At the LDA level, Te_S (next to 2 Sn and 1 Zr) in ZrSn3S4Se4 (C2/m, no. 12) (1 in 8) (remark: doubtful: it includes the strain energy of another functional's geometry) shows a ΔE_sub of 0.84 eV.

At the optB88-vdW level, Rh substituting for Zr in Zr2Si (I4/mcm) (1 in 16) shows an electronic density of states near the Fermi level (within about 0.4 eV) of 0.649 states/eV per atom.

At the r²SCAN+D3(BJ)-ATM+SOC level, Au substituting for W in WP2 (Cmc21) (25% Au) shows an electronic density of states near the Fermi level (within about 0.4 eV) of 0.307 states/eV per atom.

At the GAM level, neutral V_Ge in half-Heusler NbIrGe (48-atom cell, from the pure elements) shows an E_form of 4.42 eV.

According to PET-OMat-S (machine-learned potential), Au substituting for Pd in Pd2NiZn (Fm-3m) (1 in 16) has a ΔE_sub of 0.28 eV.

At the r²SCAN+D3(BJ)-ATM level, Se substituting for O in BaBi2O6 (P-31m) (1 in 18) shows a ΔE_sub of 2.07 eV.

At the r2SCAN level, ZrTaNb4N6 (P3m1, no. 156) shows an a of 2.994 angstrom and a length of lattice vector c of 16.76 angstrom.

According to r2SCAN, Ti2Ta2Pt4Al3Cu5 (Fmm2, no. 42) (remark: doubtful: the cell and its end members may not have kept one structure) has an alloy formation enthalpy from the Pmm2 parent compounds TiTaPt2Al4 and TiTaPt2Cu4 of -18.06 meV/atom.

Measurements on Ba2YFe3O8 (P4/mmm) find an ordered moment of 3.8 μB (for Fe, 10 K, neutron diffraction). At the PBEsol level, Ba2YFe3O8 (P4/mmm, no. 123) (remark: not the ground state) shows an electronic density of states near the Fermi level (within about 0.4 eV) of 0.398 states/eV per atom, a spin polarisation in the vicinity of the Fermi level of -54.13 % and a max. atomic spin moment ms of 3.110 μB.

At the vdW-DF3-opt1 level, Ga substituting for B (5-fold site) in Sr3Rh8B6 (Fmmm) (1 in 12) shows an electronic density of states near the Fermi level (within about 0.4 eV) of 0.290 states/eV per atom.

According to PET-OMAD-S (machine-learned potential), a neutral Ag vacancy (site 1 of 2) in AgS2 (P2/c) (24-atom cell, Ag-rich) has an E_form of 1.24 eV.

According to r²SCAN+rVV10, N_O (3-fold site) in NaLa2C3O9F (P-6m2, no. 187) (1 in 27) has a total spin magnetic moment of the cell of 1 μB and a max. atomic spin moment ms of 0.449 μB.

At the GW (G0W0 from r²SCAN) level, a neutral Mn interstitial in SrB2MnO6 (R-3) (40-atom cell) (remark: doubtful) shows a calculated largest energy gap near the Fermi level of 2.002 eV.

According to HISS, the CeRu4Sn6 (0 0 1) surface (I-42m, no. 121) (14.6 Å film) has a calculated band-gap energy of 0.00 eV.

At the LDA level, the ordered NbW0.5Mo0.5 (1 1 0) surface (F-43m, no. 216) (6.8 Å film) shows a WF of 4.86 eV.

At the HSE06 level, the MoInO4 (0 0 1) surface (P2_1/c, no. 14) (7.3 Å film) shows a calculated direct band gap of 2.353 eV and a max. atomic spin moment ms of 0.000 μB.

According to PBEsol+DMFT, Sn substituting for Mg in MgNiN (P42/mmc) (1 in 8) has a largest persistent d-electron local moment in the paramagnet of 0.207 μB and a highest instantaneous on-site magnetic moment of the d electrons of 1.023 μB.

According to HSE06, ordered Al0.25Ga0.75P0.25As0.5Sb0.25 (P1, no. 1) has a heat of formation of -0.43 eV per atom.

According to HSE06, BaCu4As2 (R-3m, no. 166) has an electronic density of states near the Fermi level (within about 0.4 eV) of 0.125 states/eV per atom.

At the LDA level, the U2Ni2Sn (1 0 0) surface (P4/mbm, no. 127) (13.3 Å film) shows an electronic density of states near the Fermi level (within about 0.2 eV) of 1.982 states/eV per atom, a spin polarisation in the vicinity of the Fermi level of 38.99 % and a max. atomic spin moment ms of 1.064 μB.

At the HSE06 level, a neutral V vacancy (site 1 of 3) in V10Si6C (P-31m) (34-atom cell, from the pure elements) (remark: doubtful: it includes the strain energy of another functional's geometry) shows an E_form of 2.33 eV.

At the r²SCANh level, SrScAgSe3 (Cmcm, no. 63) shows an E_onset (α = 10 μm⁻¹) of 2.838 eV, a reflectance R at λ = 589 nm of 25.39 %, a refractive index at 589 nm of 3.028, a k at 589 nm of 0.098, a refractive index at 193 nm of 2.101 and a k at 193 nm of 1.545.

According to WC, the Nb2VMo (1 1 0) surface (F-43m, no. 216) (8.9 Å film) has an electronic density of states near the Fermi level (within about 0.2 eV) of 1.120 states/eV per atom.

According to SevenNet-0+D3(BJ) (machine-learned potential), H2Al2TeSeO10 (C2, no. 5) has a mean atomic volume of 11.2 Å^3/atom.

At the r2SCAN level, TiRhCu (Cmcm, no. 63) shows a mean atomic volume of 14.2 Å^3/atom.

At the TASK level, the (010) surface of Ca2SnSe4 (Pbam) (5.8 Å film) shows an E_vac − E_CBM of 3.62 eV.

According to PET-OMAD-S (machine-learned potential), the K2SCl6 (0 0 1) surface (C2/m, no. 12) (11.1 Å film) has a surface energy γ of 0.07 J/m².

At the BLYP level, PdNiAuIn2 (P3m1) (remark: doubtful: it includes the strain energy of another functional's geometry) shows a heat of formation of -0.19 eV per atom.

At the LDA level, Pt_Mo in 2H-MoSe2 (1 in 8) shows a calculated HOMO-LUMO gap of 0.145 eV.

According to DD-r²SCANH, As_Se in LiH2SeI (Pmma, no. 51) (1 in 8) (remark: doubtful) has a calculated largest energy gap near the Fermi level of 3.139 eV.

According to HISS, the ScIrGa (1 0 0) surface (Pnma, no. 62) (9.5 Å film) (remark: doubtful: it includes the strain energy of another functional's geometry) has a surface energy γ of 1.67 J/m².

At the r²SCAN+D4 level, the CaCuAs (10-10) surface (P-62m, no. 189) (11.7 Å film) (remark: doubtful: it includes the strain energy of another functional's geometry) shows a surface energy γ of 1.11 J/m².